According to DFT-r2SCAN, an interstitial He atom (He_i) in AlNi [Pm-3m, #221] (a further low-energy site, He surrounded by 2 Ni and 4 Al, offset 1.43 Å from the closest undisplaced Ni position) has a nearest He–Ni separation of 1.77 Å and a nearest He–Al separation of 2.18 Å.